Computed values

BaO4Y2 (space group #63), neutral O-site vacancy (V(O)) (next to 3 Y), 28-site supercell, all Δμ = 0 relative to the elemental phases | r2SCAN+D3(BJ) | formation energy: 7.25 eV
Ba2Ge2RhRu (space group #115), neutral antisite Ge on the Rh sublattice (Ge(Rh)), 24-atom host supercell | PBEsol | average outward relaxation of the first-neighbor shell around the defect: 0.103 Å | maximum atomic displacement in the host lattice: 0.107 Å
AlB2-type VB2 (space group P6/mmm), (10-11) surface, 11.7 Å film | PBEsol+DMFT | largest persistent d-electron local moment in the paramagnet: 0.150 Bohr magnetons | largest instantaneous d-shell magnetic moment: 1.779 Bohr magnetons | mass enhancement factor: 1.195
Ba4CaF10 (space group #87), neutral F-site vacancy (V(F)) (7-fold site), 30-atom host supercell | DD-r2SCANH | theoretical largest energy gap near the Fermi level: 7.782 eV | theoretical energy gap between occupied and unoccupied states: 2.972 eV | net spin magnetisation per cell: 1 Bohr magnetons | largest local spin magnetic moment μ_spin: 0.030 Bohr magnetons